First-principles data

At the r2SCAN+rVV10 level, a (110)-stacked superlattice of MgO and ZnO, both in the sodium chloride structure (2 and 2 cation planes in turn, stress-free, space group Pmmn) (remark: not checked against measurements) shows an effective coordination number (ECN) of zinc of 6, a largest zinc shift from the ideal position of 0.01 Å and a largest oxygen shift from the ideal position of 0.04 Å.
According to r2SCAN+rVV10, wurtzite Zn0.67Mg0.33O doped with 4.17% Be on the cation sites (cell and ions relaxed to zero stress, single Zn30Mg16Be2O48 SQS cell) has an effective CN of Zn of 4.0, an average first-shell bond length of Zn of 1.970 Å, an effective CN of Mg of 4.0, an average first-shell bond length of Mg of 1.959 Å, an effective CN of Be of 4.0 and an average first-shell bond length of Be of 1.705 Å.
At the r2SCAN+rVV10 level, yttrium-doped rocksalt ZnO, dopant site fraction 8.33%, compensating cation-vacancy site fraction 4.17% (cell and ions relaxed to zero stress, single Zn42Y4O48 SQS cell) shows an effective CN of Zn of 5.8, an average first-shell bond length of Zn of 2.126 Å, an effective CN of Y of 5.7, an average first-shell bond length of Y of 2.236 Å, an effective CN of O of 5.6 and an average first-shell bond length of O of 2.134 Å.
According to r2SCAN+rVV10, rock salt ZnO with S on 8.33% of the anion sites (Zn48O44S4 cell at its equilibrium lattice parameters) has an effective CN of Zn of 5.6, an average first-shell bond length of Zn of 2.140 Å, an effective CN of O of 5.7, an average first-shell bond length of O of 2.130 Å, an effective CN of S of 5.9 and an average first-shell bond length of S of 2.357 Å.
At the r2SCAN+rVV10 level, rock-salt ZnO co-doped with 25 at.% Li and 25 at.% Al (cation basis) (cell and ions relaxed to zero stress, single Zn24Li12Al12O48 SQS cell) shows an effective CN of Zn of 5.7, an average first-shell bond length of Zn of 2.091 Å, an effective CN of Al of 5.6, an average first-shell bond length of Al of 1.920 Å, an effective CN of Li of 5.5 and an average first-shell bond length of Li of 2.104 Å.
At the r2SCAN+rVV10 level, ZnO in the zinc blende structure with sodium occupying 8.33% of the cation sites and compensating vacancies at 4.17% of the oxygen sites (cell and ions relaxed to zero stress, single Zn44Na4O46 SQS cell) shows an effective CN of Zn of 3.9, an average first-shell bond length of Zn of 1.959 Å, an effective CN of Na of 3.2, an average first-shell bond length of Na of 2.208 Å, an effective CN of O of 3.9 and an average first-shell bond length of O of 1.967 Å.
At the r2SCAN+rVV10 level, Zn-doped antipolar orthorhombic Pbca Hf0.5Zr0.5O2 with 3.12% Zn on the cation sites and 1.56% charge-compensating O vacancies on the O sites (0% biaxial strain relative to the polar phase's (001) plane, lowest-energy orientation for this phase, one Zr16Hf15ZnO63 SQS cell) shows an effective CN of Zn of 5.9, an average first-shell bond length of Zn of 2.146 Å, an effective CN of Hf of 6.7, an average first-shell bond length of Hf of 2.130 Å, an effective CN of Zr of 6.8 and an average first-shell bond length of Zr of 2.151 Å.